Simulation summary

Within PBEsol ΔSCF on r²SCAN+rVV10 geometries, a C atom (in C9H24NO3Si, which has no bond to the surface; bonded to 2 H, O and C; 3.9 Å above the adsorbate-free surface's top heavy atom) of reacted (3-aminopropyl)triethoxysilane (turned into C9H24NO3Si (with H from the slab, with no bond to the surface)) on Ru(0001) with 1 ML of H in fcc sites (0.63 nm⁻² coverage) (remark: not checked against measurements; other products may be lower; the hole is probably overscreened in this small cell) is found to have a core-level C 1s binding-energy shift (relative to C bonded to 2 H, O and C in gaseous APTES, after adding the adsorbate-free surface's work function) of -0.24 eV.
Au at the Σ5 (001) twist boundary in body-centred cubic Mo (one solute per 0.99 nm² of GB, occupying the most loosely packed Mo site) was studied in DFT (r2SCAN) (remark: this method missed its lab check), where its dopant or impurity segregation energy, bulk Mo substitutional site as zero (negative if trapped) equals -1.17 eV.
Within HISS, the Si-site vacancy in the interface region of SiO2 on a 4H-SiC(1-100) substrate (4H-SiC side of interface 2, depth 5.6 Å, site with 4 C neighbors) (remark: one site in one model; the defect moves or rebonds away from this site; the same calculation in HSE06 missed its lab check) is found to have an effective correlation energy U for defect charge q = +1 of 0.96 eV, an effective correlation energy U for defect charge q = 0 of -0.43 eV and an effective correlation energy U for defect charge q = -1 of 0.93 eV.
the second intermediate in the aqueous cleavage of the Si-Ge bond of Si(GeH3)(OH)2-GeH3 (a cluster model of SiGe) by HF with HCl (3 further explicit waters, etchant at 1 mol/L, its parts already together, associative path; at this point: adduct) was studied in ωB97M-V/SMD//B3LYP-D4, where its Wiberg bond index (WBI) for the Si-Ge bond to the departing group equals 0.75, its intrinsic atomic orbital (IAO) charge on the Si center equals 1.30 e, its IAO partial charge of the leaving germanium atom equals -0.02 e and its Si-F Wiberg bond order (new bond) equals 0.42.